| formula | space group | functional | result |
|---|---|---|---|
| Ca-Pd-Au-Sn compound CaPdAuSn | F-43m, cubic | r²SCAN | volume 20.2 Å³ per atom |
| V4Mn5Ru | P4/mmm | r²SCAN | electrons per atom (filled shells, V 3d) 3.9; band centre from the Fermi level (filled shells, V 3d) -1.88 eV; electrons per atom (filled shells, Mn 3d) 5.8; band centre from the Fermi level (filled shells, Mn 3d) -2.46 eV; electrons per atom (filled shells, Ru 4d) 7.5; band centre from the Fermi level (filled shells, Ru 4d) -2.66 eV |
| C3H5BrN2O | P21/c, monoclinic | r2SCAN+rVV10 | gap slope with pressure -33.6 meV/GPa; calculated gap slope with log volume 0.50 eV; calculated least direct gap slope with log volume 0.04 eV; hydrostatic bulk modulus 14.9 GPa |
| LiNaPo | P4/nmm, tetragonal | r2SCAN+rVV10 | nearest neighbours (Li–Po) 2.88 Å; nearest neighbours (Na–Po) 3.20 Å |
| Sr-Pt compound Sr2Pt7 | R-3m, rhombohedral | r²SCAN | colour CIELAB (L*) 83; colour CIELAB (a*) 0.00; colour CIELAB (b*) 4; colour CIELAB (C*) 4 |
| C4H9Li2MoNO9 | C2/m, monoclinic | HSE06 | calculated band gap 5.18 eV |
| CaO6SbV | P-31c, trigonal | r²SCAN | electron density of states mass 2.0 m_e; effective density of conduction states at 300 K 6.8e+19 per cm³; distance to the next conduction band 0.00 eV; hole mass 5.3 m_e; hole density of states mass 19 m_e; effective density of valence states at 300 K 2.1e+21 per cm³ |
| Zr-Co-Ir compound Zr3Co8Ir | R3m, rhombohedral | r²SCAN | states at the Fermi level 0.72 per eV per atom |
| La4Bi2Te (lanthanum bismuth telluride) | I-42d, tetragonal | r2SCAN+rVV10 | interband ε2 (3 eV) 9.5; interband ε2 (5 eV) 9.8 |
| Mg-Ir-Bi compound Mg8IrBi2 | C2/m, monoclinic | r²SCAN | interband ε2 (3 eV) 16; interband ε2 (5 eV) 4.0 |
| InNi2O6Sb | R3, rhombohedral | GW (G0W0 from r2SCAN) | calculated least direct gap 2.45 eV; calculated band gap with spin-orbit coupling 2.40 eV; distance between the two spins' valence tops 0.05 eV; distance between the two spins' conduction bottoms 0.00 eV; quasiparticle weight at valence top 0.70; quasiparticle weight at conduction bottom 0.81 |
| La6MgCo2 | Immm | r²SCAN | formation energy -0.04 eV per atom |